Calculated properties

Compound, Symmetry, expt., Theory, Result
Cl4Hg2K2O3S, No. 11, -, DFT (r2SCAN), C11 35.6 GPa; C12 12.4 GPa; C13 15.9 GPa; C22 38.4 GPa; C23 15.3 GPa; C33 39.4 GPa
AuGaU, No. 194, -, DFT (r2SCAN), uranium 6d occupation number per atom 2.8; centre of gravity of the occupied U 6d states with respect to the Fermi energy -3.36 eV; uranium 5f occupation number per atom 3.0; centre of gravity of the occupied U 5f states with respect to the Fermi energy -0.88 eV; gold 5d occupation number per atom 9.4; centre of gravity of the occupied Au 5d states with respect to the Fermi energy -5.43 eV
scheelite-type IO4Rb, -, -, DFT (r2SCAN), formation energy -0.8 eV/atom
Ba3FGaO4, No. 140, -, DFT (r2SCAN), C11 115 GPa; C12 66.0 GPa; C13 60.3 GPa; C33 151 GPa; C44 47.7 GPa; C66 44.9 GPa
Br6K2MgV, No. 14, -, r2SCAN+U+rVV10, nearest-neighbour V–Br distance 2.66 Å; nearest-neighbour Mg–Br distance 2.67 Å; nearest-neighbour K–Br distance 3.23 Å
F6MoNa2Tl, No. 14, -, r2SCAN+U, valence band effective density of states N_v at 300 K 2.5e+20 per cm³; valence-band separation E_v1 − E_v2 within the VBM spin channel 0.00 eV; energy offset to the valence-band maximum of the other spin channel 1.91 eV
Cs2KRuO4, I-4, -, DFT (r2SCAN), largest local spin moment inside an integration sphere 0.47 Bohr magnetons
Ni2ScY, No. 38, -, DFT (r2SCAN), cell volume per atom 18 Å3/atom
Cl5OReTl2, No. 107, -, r2SCAN+rVV10 shifted to the HSE06 gap, "calculated absorption onset relative to the band gap 0.54 eV; absorption threshold for vertical transitions at α = 10 μm⁻¹ 4.20 eV; linear absorption coefficient (direct transitions, 589 nm) 0.00 per μm; ideal PCE at 0.5 μm absorber thickness (direct transitions only) 4.2 %"
Bi4GaSr4, No. 137, -, r2SCAN+rVV10, average Sr Bader charge 1.39 e; average Ga Bader charge -0.03 e; average Bi Bader charge -1.38 e
CNa4O4, No. 1, -, DFT (r2SCAN), calculated smallest direct gap 2.29 eV
B2CuNb2Ru5, No. 127, -, DFT (r2SCAN), unscreened Drude plasma energy 3.43 eV; smallest principal Drude plasma energy ħω_p 2.67 eV; energy of the lowest-lying plasmon 23.89 eV; solar energy absorption of an opaque layer 42 %; daylight transmission at 10 nm thickness 13 %; hyperbolic bandwidth 0.00 eV
GeInLa, No. 156, -, DFT (r2SCAN), La 5d contribution to N(E_F) in states per eV per La atom 0.19; La 4f contribution to N(E_F) in states per eV per La atom 0.058; In 5s contribution to N(E_F) in states per eV per In atom 0.023; In 5p contribution to N(E_F) in states per eV per In atom 0.043; Ge 4s contribution to N(E_F) in states per eV per Ge atom 0.009; Ge 4p contribution to N(E_F) in states per eV per Ge atom 0.10
langasite-type Ca3Ga3NbO14Si2, -, -, r2SCAN shifted to the HSE06 gap, long-wavelength refractive index 1.80; ε_inf 3.25; optical constant n at 589 nm 1.83; static electronic birefringence 0.052; birefringence at 589 nm 0.058; V-number 43
Cl6I2Na3Pa, No. 12, -, r2SCAN+rVV10, formation energy -1.9 eV/atom
YIn2, P6/mmm, -, DFT (r2SCAN), cell volume per atom 25 Å3/atom
PdTi2Zn5, No. 139, -, DFT (r2SCAN), average Ti Bader charge 0.97 e; average Pd Bader charge -0.67 e; average Zn Bader charge -0.25 e
Zr3Cu4Sn2, P-62m, -, DFT (r2SCAN), unscreened Drude plasma energy 1.75 eV; smallest principal Drude plasma energy ħω_p 1.46 eV; energy of the lowest-lying plasmon 15.06 eV; solar energy absorption of an opaque layer 47 %; daylight transmission at 10 nm thickness 22 %; hyperbolic bandwidth 0.00 eV
Hf3Ti2Al3, P63/mcm, -, DFT (r2SCAN), DOS(E_F) (with SOC) 0.86 per eV per atom; SOC-corrected cohesive energy 5.16 eV/atom
AgCl6CrRb2, No. 164, -, r2SCAN+U+rVV10, electron effective mass m_n* (density of states) 7.0 mₑ; effective density of states in the conduction band at 300 K 4.7e+20 per cm³; energy of the next same-spin conduction band above the lowest conduction band 0.09 eV; hole effective mass 10 mₑ; DOS effective mass m*_DOS (holes) 16 mₑ; valence band effective density of states N_v at 300 K 1.5e+21 per cm³
ordered NiGa0.25Al0.75, No. 146, -, DFT (r2SCAN), plasma frequency 2.87 eV; square root of the mean-square Fermi velocity 3.60 ×10⁵ m/s; product of electrical resistivity ρ and carrier mean free path λ 22.7 ×10⁻¹⁶ Ω m²; minimum unscreened plasma frequency 2.85 eV; maximum plasma frequency 2.92 eV; ρ_0λ along the best axis 21.9 ×10⁻¹⁶ Ω m²
Ga3Ge2In3Zn, No. 189, -, DFT (r2SCAN), ρλ product along the least favorable axis 11.9 ×10⁻¹⁶ Ω m²
KCuHfTeSe2, P21/m, -, r2SCAN+rVV10, plasma frequency 0.50 eV; square root of the mean-square Fermi velocity 1.86 ×10⁵ m/s; product of electrical resistivity ρ and carrier mean free path λ 397 ×10⁻¹⁶ Ω m²; minimum unscreened plasma frequency 0.20 eV; maximum plasma frequency 0.78 eV; ρ_0λ along the best axis 180 ×10⁻¹⁶ Ω m²
CrF3, No. 227, "CrF3 (R-3c): ordered moment = 3 μB (for Cr, 4.2 K)", hybrid DFT (HSE06), max. abs. magnetic moment per Cr atom (within atomic spheres) 2.43 Bohr magnetons